DFT results

compound  system  method  remark  Fermi level above the amorphous InGaZn4O7 VBM at which charge states 0 and -1 have equal formation energy [eV]
O vacancy with added N near the amorphous Al2O3/amorphous InGaZn4O7 interface  0.2 Å into the amorphous InGaZn4O7 from interface 2  HSE06  one site in one model; a metastable level; the glass itself may hold the carrier; this method missed its lab check  1.69